Simulation summary

- F_Se in free-standing puckered monolayer SnSe: r2SCAN+rVV10 (remark: such values missed their lab check) transition level above valence band (+1/-1) 0.94 eV, transition level below conduction band (+1/-1) 0.45 eV, transition level relative to the vacuum level (+1/-1) -3.71 eV
- Zr (space group P63/mmc), B migration by the interstitial mechanism, in the fastest direction, within the (001) plane: RPBE + harmonic transition-state theory on rescaled r2SCAN geometries and vibrations (remark: the same calculation in r2SCAN missed its lab check on diffusivities) log10 of the diffusivity in m²/s (100 °C) -25.3, log10 of the diffusivity in m²/s (400 °C) -16.5, log10 of the diffusivity in m²/s (800 °C) -12.5, activation energy of diffusion (Arrhenius slope at 400 °C) 1.46 eV, log10 of the diffusion prefactor D0 in m²/s (400 °C) -5.6
- Si(110) with adsorbed H covering the rest of the surface, band of the antisymmetric Si-H stretch of SiH3 bonded to Si (one mode per cell) at the reacting site after the step Si2H6(g) → SiH3* + SiH3* (at two bonded surface atoms (bare Si and bare Ge)), A_cell = 1.3 nm²: DFT (PBEsol) (remark: the product may have lower forms) mean length of the stretching bonds 1.502 Å
- 4H-silicon carbide (space group P63mc), hydrogen interstitial defect paired with a substitutional titanium impurity at the silicon site, most stable geometry for each charge state: DD-r2SCAN (remark: not checked against measurements) transition level above valence band (+1/-1) 1.94 eV, pressure coefficient of the transition level's height above the valence band (+1/-1) -5 meV/GPa, pressure coefficient of the transition level's depth below the conduction band (+1/-1) 8 meV/GPa
- Ga-Zn-O in the amorphous phase (Ga:Zn at. ratio 5:1), Ga atom (bonded to 4 O; 3.60 Å from the defect) at interstitial H (charge -1; as a hydroxyl; nearest metals Ga at 2.4 Å, Ga at 2.5 Å, Ga at 2.6 Å, Ga at 2.6 Å and Ga at 2.9 Å): DFT (r2SCAN) (remark: such values missed their lab check; a learned potential made the glass; metals trap two of the electrons; includes a lasting rearrangement of the glass) quadrupole coupling C_Q of ⁷¹Ga 18.3 MHz, field-gradient asymmetry η 0.73
- isolated Pd adatom on Al(100): r2SCAN+rVV10 (remark: this method missed its lab check on metal adatoms; the adatom is partly embedded, or the surface buckles under it) adsorption energy from the free atom (negative if bound) -5.427 eV
- (001) face of bare monoclinic WO3, ordered monolayer of the carboxylic acid C12H22O2 (R-COOH → RCOO* + H*, R = undec-10-enyl, H* on a surface anion), molecular coverage 3.69 nm⁻², 2 per periodic cell: BEEF-vdW on rev-vdW-DF2 geometries (remark: this kind of calculation missed its lab check; such changes were mostly too negative; protons moved, so the layer isn't quite the equation's product) change in work function on coating (the step in the vacuum level, with no band bending) -1.52 eV
- TaAl3 (space group I4/mmm), D022 structure, in compression along [001], other stresses relaxed: DFT (r2SCAN) transverse strain (perpendicular to the load and to [100], at 0.8% compressive strain) 0.1 %, transverse strain (perpendicular to the load and to [100], at 2% compressive strain) 0.3 %, transverse strain (perpendicular to the load and to [100], at 4% compressive strain) 0.7 %, transverse strain (perpendicular to the load and to [100], at 6% compressive strain) 1.2 %, transverse strain (perpendicular to the load and to [100], at 8% compressive strain) 1.8 %, transverse strain (perpendicular to the load and to [100], at 10% compressive strain) 2.5 %
- isolated Cl adatom on Rh(111): transition-state theory on RPBE with PBEsol's prefactor (remark: the same calculation in r2SCAN+rVV10 missed its lab check on barriers) rate per path of hopping in the easiest direction (25 °C) 3.5e+10 s⁻¹, rate per path of hopping in the easiest direction (100 °C) 8.8e+10 s⁻¹
- GaAs(110) with one OH adsorbed at each top-layer Ga site and one H at each top-layer As site, surface O atom (bonded to H and Ga, and to In of the adsorbate; level with the adsorbate-free surface's top heavy atom) beside the adsorbed product of the step O-H* + InMe3 → O-InMe2* + CH4, adsorbate coverage of 0.74 per nm²: HSE06 ΔSCF on r2SCAN+rVV10 geometries (remark: its lab check passed, but had no case like this; the surface is metastable, as it has a lower form; the product may have lower forms) core-level O 1s binding energy (from the vacuum level of the adsorbate-free surface, calibrated to one measured line) 536.56 eV
- Ta3N5 with an amorphous structure, reaction Ta-N + HCl → Ta-Cl + H-N of one molecule with one Ta-N bond, in the product formed at one 1.92 Å bond chosen for its low-lying saddle point, between the attacked Ta (bonded to 5 N) and the leaving N (bonded to 3 Ta, at 104° and 141° to the bond): r2SCAN+rVV10 (remark: a learned potential made the glass; other bonds change too; the molecule falls apart with no barrier; the attacked bond doesn't fully break) Bader charge of the attacked Ta 2.55 e, Bader charge of the leaving N -1.54 e, Bader charge of the molecule's Cl -0.64 e, Bader charge of the transferred H 0.44 e
- hexagonal lanthanum oxide (space group P-3m1), substitutional vanadium impurity at the lanthanum site, charge +1, spin 1/2, about Cs symmetry, nucleus: V with 4 O at 1.77 to 1.86 Å, part of the defect and with the most spin: hybrid DFT (HSE06) (remark: transition-metal guests' couplings missed their lab check; the orbital term is left out, and may be large) axial ⁵¹V hyperfine coupling b (A∥ = a + 2b) -107 MHz
- amorphous SiO2 surface with 4.1 OH groups per nm², band of the Si-O stretch of O bonded to Hf and Si (mixed with the Si-O stretch of OH bonded to Si; the lower in wavenumber of 2 such; one mode per cell) at the reacting site before the step (O)2Hf(NEtMe)2* + H2O → (O)2Hf(NEtMe)(OH)* + HNEtMe (earlier: Hf(NEtMe)4 binds at O-H and loses NEtMe as HNEtMe, then the grafted group loses NEtMe as HNEtMe to another O-H), A_cell = 1.5 nm²: r2SCAN+rVV10 (remark: one small patch, and a learned potential made the glass) mean length of the stretching bonds 1.600 Å, Cartesian force constant between the bond's two atoms (along the bond) 28.1 eV/Å², share of the named motion in the band 65 %
- clean (111) surface of platinum, surface Pt atom (bonded to 9 Pt, and to Cl and Ta of the adsorbate; 0.2 Å above the adsorbate-free surface's top heavy atom) beside the adsorbed product of the step TaCl5 → TaCl4* + Cl*, adsorbate coverage of 0.94 per nm²: r2SCAN on r2SCAN+rVV10 geometries (remark: the program warned about the relaxation's electronic state; the product may have lower forms) Bader charge of Pt (ground state) -0.03 e, Bader charge of Pt (with the core hole, counting its charge) 0.03 e
- barium zirconate (space group Pm-3m), cubic perovskite, uniaxial tensile stress along [100], all other stress components zero: DFT (r2SCAN) (remark: this method missed its lab check; in r2SCAN an instability sets in before the peak) ideal tensile strength (first peak of the true stress) 21.9 GPa, ratio of the ideal strength to the Young's modulus 0.077
- α-alumina, substitutional zirconium impurity at the aluminum site paired with a substitutional yttrium impurity at the aluminum site, charge -1, spin 1, about C1 symmetry, nucleus: Al with 6 O at 1.74 to 2.04 Å, 3.31 Å from the atom with the most spin: hybrid DFT (HSE06) (remark: the isotropic part lacks core polarization) isotropic ²⁷Al hyperfine coupling a 13.8 MHz, axial ²⁷Al hyperfine coupling b (A∥ = a + 2b) 0.78 MHz